Q: What does HSE06 on r2SCAN geometries give for substitutional N on the C site at a perfect screw dislocation in silicon carbide in F$\bar{4}$3m (Burgers vector 1/2⟨110⟩, line along ⟨110⟩, core structure: glide set, reconstructed with a double period, one defect per 12.3 Å of line) (remark: not checked against measurements)?
A: The thermodynamically stable defect charge state at the core, midgap Fermi level is 1 e, the thermodynamically stable defect charge state in bulk, midgap Fermi level is 1 e, the +1/0 charge-state transition energy at the dislocation core, referenced to the bulk valence band edge is 1.45 eV and the 0/-1 charge-state transition energy at the dislocation core, referenced to the bulk valence band edge is 2.08 eV.

Task: estimate the HSE06 result for N on O's site with added F near the interface of amorphous SiO2 on amorphous InGaZnO4 (3.0 Å into the amorphous InGaZnO4 from interface 1) (remark: one site in one model; not checked against measurements).
Answer: E$_b$(F) referenced to F interstitial 5.1 Å inside a-InGaZnO$_4$, bound > 0, E$_F$ = E$_C$ of a-InGaZnO$_4$ -0.25 eV

Task: estimate the PBEsol (partly with r2SCAN force constants) + T-matrix and Boltzmann transport result for a C interstitial defect (C$_{i}$) in zinc-blende boron nitride (q = -1, 1 unpaired spin, defect density 1e20 cm⁻³, without phonon-carrier scattering) (remark: the same calculation in r2SCAN missed its lab check on dopants that give free carriers; the defect's scattering is probably a little low; leaves out scattering by the defect's spin or reorientation; from a small supercell, whose images affect the defect strongly).
Answer: phononic thermal conductivity k$_{ph}$ at 200 K 656 W m⁻¹ K⁻¹, phononic thermal conductivity k$_{ph}$ at 400 K 317 W m⁻¹ K⁻¹ and phononic thermal conductivity k$_{ph}$ at 600 K 262 W m⁻¹ K⁻¹

Task: estimate the HSE06 result for O-site N next to Si-site B (N$_{O}$–B$_{Si}$) in hafnium silicate in I4$_1$/amd (charge -1, spin 1/2, about Cs symmetry, nucleus: Hf with 7 O at 2.12 to 2.30 Å and 1 N at 2.18 Å, 2.18 Å from the atom with the most spin).
Answer: site spin magnetisation (Voronoi-cell integration) 0.004 electrons, s-projected spin magnetization within the atom's PAW sphere -0.001 electrons and atomic d spin population ρ$_d$ (PAW sphere) 0.001 electrons

Q: What does HSE06 on r2SCAN geometries give for a Zn atom (bonded to 4 O at 1.88 to 2.01 Å) in In-Ga-Zn oxide (amorphous, 3:2:1 metal atomic ratio) (pristine, quenched model 3) (remark: such values missed their lab check; a learned potential made the glass)?
A: The ⁶⁷Zn quadrupolar coupling constant C_Q is -24.4 MHz.

Q: What does B3LYP-D4/C-PCM give for the first transition state in the aqueous cleavage of the Si-Ge bond of SiH2-Ge on an edge of a ten-atom cage cut from silicon and capped with H, as on a (100) face, with Si elsewhere (a cluster model of SiGe) by HF (3 further explicit waters, etchant at 1 mol/L, associative path; at this point: Si-F forms and H transfer)?
A: The Si–Ge distance to the leaving group is 2.677 Å, the imaginary frequency magnitude is 44 cm^-1, the forming Si–F bond distance is 1.742 Å and the bond angle between the attacking and departing groups is 174 degrees.

Task: estimate the ωB97M-V/SMD//B3LYP-D4 result for the W-N bond-breaking reaction in wet etching of an oxidized tungsten nitride surface (modeled as the cluster WO$_2$(OH)-NHWO$_2$OH) by aqueous HF (with 3 extra explicit water molecules and 1 M etchant, route where the new group first attaches to the metal) (remark: this method missed its lab check; the change with temperature is unreliable; the metal has fewer neighbors than in many solids, so may react far more easily than its film; the metal may hold too few waters; ωB97M-V's barriers on metals are below measured ones; forms with a further bridge, which can be much lower, were left out).
Answer: ΔG‡(80 °C, largest rise from reactants or any earlier minimum) 7.2 kJ mol⁻¹ and log10 of the Eyring rate constant per bond (s⁻¹) at 80 °C and 1 M etchant 11.8

Q: What does PBEsol on rescaled r2SCAN geometries give for a neutral Co vacancy defect (Vac$_{Co}$) in CoTi in Pm$\bar{3}$m (reference state for the removed atom: pure Co) (remark: not checked against measurements; run without spin, though r2SCAN and PBEsol would make the crystal ferromagnetic)?
A: The E$_f$ is 1.18 eV.

Q: What does r2SCAN+rVV10 on rescaled PBEsol geometries give for a (597)-oriented surface of nickel disilicide (unreconstructed fluorite, (111) vicinal, whole Si-Ni-Si terrace termination, ground-state edge structure by PBEsol with chemical potentials set midway, least-coordinated atom Si, 5-fold, stoichiometric) (remark: not checked against measurements)?
A: The work function Φ is 4.87 eV.

Q: What does r2SCAN+rVV10 give for the reaction SiH4 → SiH3* + H* (dissociative adsorption) on bare α-Al2O3(0001) (calculated in a cell of 1.37 square nanometers)?
A: The E$_{HOMO}$ − E$_{vac}$ of the slab before the reaction step is -6.70 eV and the energy of the slab's lowest unoccupied state relative to the vacuum level before reaction is -1.34 eV.

Task: estimate the r2SCAN molecular dynamics result for one impact of a neutral 75 eV Ar atom on Br/Si(100)-(2×1) (two Br per dimer, one on each atom) (θ = 0°, impact point 0.1 Å from the uppermost Si atom, impact parameter 0.77 Å to an Br at +2.1 Å and 0.10 Å to an Si at 0 Å relative to the top, T$_s$ = 0 K, depth positive below the highest host atom, negative above) (remark: the total energy wasn't well conserved; one trajectory, not a mean).
Answer: slab kinetic energy at 0.7 fs 0.00 eV, slab kinetic energy at 4.1 fs 0.00 eV, slab kinetic energy at 7.5 fs 0.00 eV, slab kinetic energy at 11 fs 0.05 eV, slab kinetic energy at 14.7 fs 1.46 eV and slab kinetic energy at 17.4 fs 10.76 eV

Task: estimate the ωB97M-V//ωB97X-D3(BJ) result for the gas-phase protolysis Ru(CH3)Cp(CO)2 + HCOOH → Ru(HCOO)Cp(CO)2 + CH4.
Answer: Eckart tunneling correction factor for the highest transition state at 100 °C 1.5, Eckart tunneling correction factor for the highest transition state at 200 °C 1.3, Eckart tunneling correction factor for the highest transition state at 300 °C 1.2 and Eckart tunneling correction factor for the highest transition state at 400 °C 1.1